Calculated properties

We ran PBEsol on rhombohedral GaAlSe3 in R32 and found that its VRH shear modulus G is 31.01 GPa, its E_Hill is 82.01 GPa, its single-crystal elastic constant C11 is 128.4 GPa, its single-crystal elastic constant C12 is 62.45 GPa, its single-crystal elastic constant C13 is 45.02 GPa and its single-crystal elastic constant C33 is 131.3 GPa.
We ran PET-MAD-S 1.6 (machine-learned potential) on ScInGaN3 in P3m1 and found that its VRH shear modulus G is 103.0 GPa, its E_Hill is 266.7 GPa, its single-crystal elastic constant C11 is 389.0 GPa, its single-crystal elastic constant C12 is 157.5 GPa, its single-crystal elastic constant C13 is 106.7 GPa and its single-crystal elastic constant C33 is 425.8 GPa.
When chalcopyrite BeGeN2 is calculated with SevenNet-0 (machine-learned potential), the VRH shear modulus G is 116.0 GPa, the E_Hill is 290.8 GPa, the single-crystal elastic constant C11 is 277.3 GPa, the single-crystal elastic constant C12 is 151.6 GPa, the single-crystal elastic constant C13 is 153.4 GPa and the single-crystal elastic constant C33 is 301.6 GPa.
When rhombohedral Ca2Pd3Al in R-3m is calculated with MACE-MPA-0 (machine-learned potential), the VRH shear modulus G is 36.56 GPa, the E_Hill is 95.24 GPa, the single-crystal elastic constant C11 is 137.3 GPa, the single-crystal elastic constant C12 is 45.53 GPa, the single-crystal elastic constant C13 is 50.57 GPa and the single-crystal elastic constant C33 is 158.2 GPa.
When tetragonal ScAuGaAl4 in P4/mmm is calculated with PET-MAD-S 1.6 (machine-learned potential), the VRH shear modulus G is 34.01 GPa, the E_Hill is 90.64 GPa, the single-crystal elastic constant C11 is 172.8 GPa, the single-crystal elastic constant C12 is 29.10 GPa, the single-crystal elastic constant C13 is 69.31 GPa and the single-crystal elastic constant C33 is 131.4 GPa.
We ran PET-OMAD-S (machine-learned potential) on rhombohedral Ga5PAs2Sb2 in R3m and found that its VRH shear modulus G is 32.98 GPa, its E_Hill is 82.94 GPa, its single-crystal elastic constant C11 is 105.0 GPa, its single-crystal elastic constant C12 is 34.28 GPa, its single-crystal elastic constant C13 is 29.58 GPa and its single-crystal elastic constant C33 is 116.1 GPa.
When rhombohedral TiTaZnC in R3m is calculated with PET-MAD-S 1.6 (machine-learned potential), the VRH shear modulus G is 73.90 GPa, the E_Hill is 189.8 GPa, the single-crystal elastic constant C11 is 262.5 GPa, the single-crystal elastic constant C12 is 81.63 GPa, the single-crystal elastic constant C13 is 104.1 GPa and the single-crystal elastic constant C33 is 214.7 GPa.
When trigonal ZrNbVN3 in P-3m1 is calculated with SevenNet-l3i5 (machine-learned potential), the VRH shear modulus G is 120.0 GPa, the E_Hill is 312.1 GPa, the single-crystal elastic constant C11 is 402.5 GPa, the single-crystal elastic constant C12 is 119.3 GPa, the single-crystal elastic constant C13 is 196.8 GPa and the single-crystal elastic constant C33 is 581.0 GPa.
When La6BiAsO12 in R-3 is calculated with PBEsol, the VRH shear modulus G is 38.81 GPa, the E_Hill is 105.1 GPa, the single-crystal elastic constant C11 is 200.1 GPa, the single-crystal elastic constant C12 is 92.28 GPa, the single-crystal elastic constant C13 is 101.6 GPa and the single-crystal elastic constant C33 is 122.4 GPa.
We ran PET-MAD-S 1.6+D3(BJ) (machine-learned potential) on triclinic NaAlP2Se3S3 in P1 and found that its VRH shear modulus G is 16.90 GPa, its E_Hill is 42.30 GPa, its largest normal-mode wavenumber at the simulation cell's Brillouin-zone center is 532.0 cm-1, its energy of mixing ΔE_mix (reference states: NaAlP2Se6 and NaAlP2S6, both in space group C2) is 5.246 meV atom⁻¹ and its ν_VRH is 0.251.
We ran SevenNet-0 (machine-learned potential) on CuPd5As in P4/mmm and found that its VRH shear modulus G is 40.33 GPa, its E_Hill is 111.0 GPa, its single-crystal elastic constant C11 is 198.2 GPa, its single-crystal elastic constant C12 is 118.7 GPa, its single-crystal elastic constant C13 is 134.8 GPa and its single-crystal elastic constant C33 is 170.0 GPa.
When In3GaB2Sb6 in P3m1 is calculated with PET-OMat-S+D3(BJ) (machine-learned potential), the VRH shear modulus G is 18.99 GPa, the E_Hill is 50.59 GPa, the single-crystal elastic constant C11 is 69.94 GPa, the single-crystal elastic constant C12 is 29.36 GPa, the single-crystal elastic constant C13 is 39.22 GPa and the single-crystal elastic constant C33 is 111.5 GPa.
We ran PBEsol on tetragonal TaTiW6 in P4/mmm and found that its VRH shear modulus G is 110.8 GPa, its E_Hill is 293.8 GPa, its single-crystal elastic constant C11 is 430.1 GPa, its single-crystal elastic constant C12 is 219.4 GPa, its single-crystal elastic constant C13 is 194.1 GPa and its single-crystal elastic constant C33 is 447.6 GPa.
When Cd3Zn2STe4 in Imm2 is calculated with Stillinger-Weber (force field), the VRH shear modulus G is 22.19 GPa, the E_Hill is 57.80 GPa, the ν_VRH is 0.303, the polycrystalline longitudinal sound velocity is 3.729 km s⁻¹, the transverse wave speed c_T in a polycrystalline solid is 1.984 km s⁻¹ and the Debye temperature from elastic wave velocities is 212.9 K.
We ran PET-OMAD-S (machine-learned potential) on monoclinic BeZn3SeTe3 in Cm and found that its VRH shear modulus G is 26.54 GPa, its E_Hill is 68.39 GPa, its ν_VRH is 0.288, its polycrystalline longitudinal sound velocity is 4.019 km s⁻¹, its transverse wave speed c_T in a polycrystalline solid is 2.192 km s⁻¹ and its Debye temperature from elastic wave velocities is 248.7 K.
We ran MACE-MPA-0 (machine-learned potential) on tetragonal HfZrRu2Sb2 in P-4m2 and found that its VRH shear modulus G is 19.80 GPa, its E_Hill is 56.85 GPa, its single-crystal elastic constant C11 is 175.7 GPa, its single-crystal elastic constant C12 is 166.2 GPa, its single-crystal elastic constant C13 is 98.47 GPa and its single-crystal elastic constant C33 is 245.9 GPa.
We ran MACE-MPA-0+D3(BJ) (machine-learned potential) on monoclinic In2Ga2AlAs3P2 in Cm and found that its VRH shear modulus G is 32.54 GPa, its E_Hill is 85.27 GPa, its largest normal-mode wavenumber at the simulation cell's Brillouin-zone center is 413.8 cm-1, its energy of mixing ΔE_mix (reference states: In2Ga2AlP5 and In2Ga2AlAs5, both in space group Imm2) is -4.604 meV atom⁻¹, its ν_VRH is 0.310 and its estimated Vickers hardness (empirical correlation) is 4.913 GPa.
When orthorhombic YIrAl2 in Cmcm is calculated with PET-OMat-S (machine-learned potential), the VRH shear modulus G is 41.12 GPa, the E_Hill is 107.5 GPa, the ν_VRH is 0.308, the polycrystalline longitudinal sound velocity is 4.511 km s⁻¹, the transverse wave speed c_T in a polycrystalline solid is 2.378 km s⁻¹ and the Debye temperature from elastic wave velocities is 296.0 K.
We ran EAM (force field) on orthorhombic MgAgAl in Cmcm and found that its VRH shear modulus G is 13.64 GPa, its E_Hill is 38.13 GPa, its ν_VRH is 0.398, its polycrystalline longitudinal sound velocity is 4.236 km s⁻¹, its transverse wave speed c_T in a polycrystalline solid is 1.745 km s⁻¹ and its Debye temperature from elastic wave velocities is 217.8 K.
We ran r2SCAN on rocksalt CsF and found that its VRH shear modulus G is 10.84 GPa, its E_Hill is 28.59 GPa, its single-crystal elastic constant C11 is 52.56 GPa, its single-crystal elastic constant C12 is 13.03 GPa, its single-crystal elastic constant C44 is 7.09 GPa and its ν_VRH is 0.318. In the lab, it shows a shear modulus of 9.61 GPa (NaCl structure, polycrystal, 298 K, Voigt-Reuss-Hill average of single-crystal constants, from single-crystal elastic constants), a Young's modulus of 25.41 GPa (NaCl structure, polycrystal, 298 K, Voigt-Reuss-Hill average of single-crystal constants, from single-crystal elastic constants), a C11 of 50.8 GPa (300 K), a C12 of 15.4 GPa (rocksalt), a C44 of 7.03 GPa (NaCl structure) and a Poisson's ratio of 0.323 (NaCl structure, polycrystal, 298 K, Voigt-Reuss-Hill average of single-crystal constants, from single-crystal elastic constants).
We ran PET-OMat-S (machine-learned potential) on tetragonal Na2AlGaS4 in I-4 and found that its VRH shear modulus G is 13.30 GPa, its E_Hill is 35.53 GPa, its single-crystal elastic constant C11 is 73.27 GPa, its single-crystal elastic constant C12 is 26.58 GPa, its single-crystal elastic constant C13 is 32.13 GPa and its single-crystal elastic constant C33 is 31.91 GPa.
We ran PET-OMat-S (machine-learned potential) on monoclinic Mg2CoZnCu2 in C2/m and found that its VRH shear modulus G is 46.06 GPa, its E_Hill is 118.3 GPa, its largest normal-mode wavenumber at the simulation cell's Brillouin-zone center is 312.3 cm-1, its energy of mixing ΔE_mix (reference states: Mg2CoZn3 and Mg2CoCu3, both in space group R-3m) is -18.80 meV atom⁻¹, its ν_VRH is 0.284 and its polycrystalline longitudinal sound velocity is 5.152 km s⁻¹.
When cubic NaLaAuBi in F-43m is calculated with PET-OMat-S (machine-learned potential), the VRH shear modulus G is 15.94 GPa, the E_Hill is 42.52 GPa, the single-crystal elastic constant C11 is 69.06 GPa, the single-crystal elastic constant C12 is 29.20 GPa, the single-crystal elastic constant C44 is 13.73 GPa and the ν_VRH is 0.333.
When monoclinic Li3Au3H4F2 in Cm is calculated with PBEsol, the VRH shear modulus G is 16.10 GPa, the E_Hill is 43.24 GPa, the largest normal-mode wavenumber at the simulation cell's Brillouin-zone center is 2152 cm-1, the ν_VRH is 0.343, the polycrystalline longitudinal sound velocity is 2.867 km s⁻¹ and the transverse wave speed c_T in a polycrystalline solid is 1.403 km s⁻¹.
When cubic PtPdCu2 in Fm-3m is calculated with MACE-MPA-0 (machine-learned potential), the VRH shear modulus G is 39.27 GPa, the E_Hill is 109.0 GPa, the single-crystal elastic constant C11 is 170.3 GPa, the single-crystal elastic constant C12 is 158.5 GPa, the single-crystal elastic constant C44 is 104.3 GPa and the ν_VRH is 0.388.
We ran PET-MAD-S 1.6 (machine-learned potential) on monoclinic Cs2SnZn2Te4 in C2/m and found that its VRH shear modulus G is 13.09 GPa, its E_Hill is 32.43 GPa, its ν_VRH is 0.239, its polycrystalline longitudinal sound velocity is 2.701 km s⁻¹, its transverse wave speed c_T in a polycrystalline solid is 1.583 km s⁻¹ and its Debye temperature from elastic wave velocities is 157.9 K.
When tetragonal PoGa2S4 in I4/m is calculated with rVV10+SOC, the VRH shear modulus G is 18.23 GPa, the E_Hill is 43.61 GPa, the single-crystal elastic constant C11 is 47.50 GPa, the single-crystal elastic constant C12 is 0.28 GPa, the single-crystal elastic constant C13 is 11.65 GPa and the single-crystal elastic constant C33 is 88.70 GPa.
We ran PET-OMAD-S (machine-learned potential) on tetragonal YHfZn4 in P4/mmm and found that its VRH shear modulus G is 39.41 GPa, its E_Hill is 102.4 GPa, its single-crystal elastic constant C11 is 106.7 GPa, its single-crystal elastic constant C12 is 73.72 GPa, its single-crystal elastic constant C13 is 69.20 GPa and its single-crystal elastic constant C33 is 132.5 GPa.
We ran MACE-MPA-0 (machine-learned potential) on rhombohedral Cd5Zn3Se4Te4 in R3m and found that its VRH shear modulus G is 14.71 GPa, its E_Hill is 39.40 GPa, its single-crystal elastic constant C11 is 63.62 GPa, its single-crystal elastic constant C12 is 30.87 GPa, its single-crystal elastic constant C13 is 25.96 GPa and its single-crystal elastic constant C33 is 74.73 GPa.
When tetragonal LaRu2Si2N in I4/mmm is calculated with SevenNet-l3i5 (machine-learned potential), the VRH shear modulus G is 39.53 GPa, the E_Hill is 109.5 GPa, the single-crystal elastic constant C11 is 193.9 GPa, the single-crystal elastic constant C12 is 143.6 GPa, the single-crystal elastic constant C13 is 130.4 GPa and the single-crystal elastic constant C33 is 230.7 GPa.
We ran MACE-MPA-0 (machine-learned potential) on tetragonal Cu2NiI4 in I-42m and found that its VRH shear modulus G is 8.99 GPa, its E_Hill is 23.12 GPa, its largest normal-mode wavenumber at the simulation cell's Brillouin-zone center is 169.8 cm-1, its ν_VRH is 0.286, its polycrystalline longitudinal sound velocity is 2.395 km s⁻¹ and its transverse wave speed c_T in a polycrystalline solid is 1.312 km s⁻¹.
When monoclinic In3PAsSb in Cm is calculated with PBEsol, the VRH shear modulus G is 25.71 GPa, the E_Hill is 66.52 GPa, the ν_VRH is 0.294, the estimated Vickers hardness (empirical correlation) is 3.882 GPa, the polycrystalline longitudinal sound velocity is 4.028 km s⁻¹ and the transverse wave speed c_T in a polycrystalline solid is 2.177 km s⁻¹.